Computed values

With r2SCAN+rVV10, we obtain for Bi$_5$HfLa$_3$ (space group P6$_3$/mcm) a minimum anti-site pair energy of 2.68 eV.